Calculated properties

orthorhombic Cu2SnS3 (dicopper tin trisulfide) in Imm2, orthorhombic, (001) biaxial strain, ε∥ = +2%, ε⊥ = 0 by DFT (r2SCAN) -> minimum optical phonon frequency ω_min at the Γ point (imaginary modes negative) 65.93 1/cm
tetragonal lead cadmium telluride (Pb4CdTe5) in I4/mmm, tetragonal by MACE-MPA-0 (machine-learned potential) -> mean atomic volume 34 Å^3/atom
monoclinic K3Bi3Te2SSe3 in Cm, monoclinic by optB88-vdW -> mean atomic volume 33 Å^3/atom
monoclinic FrAu3SeS in Cm, monoclinic by DFT-PBEsol -> total (electronic + ionic) dielectric constant 9
orthorhombic copper mercury telluride (Cu2HgTe2) in Pmmn, orthorhombic by PET-OMat-S (machine-learned potential) -> mean atomic volume 23 Å^3/atom
tetragonal MgV2Rh3 intermetallic in P4/mmm, tetragonal by DFT (r2SCAN) -> crystallographic density Dx 8.611 g/cc, average nearest-neighbor distance 2.596 angstrom, length of lattice vector a 2.842 angstrom, c 10.38 angstrom, average of the 8 shortest interatomic distances from the V site 2.602 angstrom
InScCu4 in F-43m by optB88-vdW -> mean atomic volume 15 Å^3/atom
hexagonal VPdGa intermetallic in P-62m, hexagonal by DFT-PBEsol -> mean atomic volume 14 Å^3/atom
orthorhombic Ag2In intermetallic in Cmcm, orthorhombic by HISS -> DOS near EF (about ±0.2 eV) 0.235 states/eV per atom
Ta3VPt4 in I4/mmm by PET-OMAD-S (machine-learned potential) -> heat of formation -0.6 eV per atom
rhombohedral Ba2NiZn intermetallic in R3m, rhombohedral by r2SCAN+rVV10 -> mean atomic volume 35 Å^3/atom
monoclinic MgSnO3 (magnesium metastannate) in C2/m, monoclinic by optB86b-vdW (remark: doubtful: it includes the strain energy of another functional's geometry) -> heat of formation -2.2 eV per atom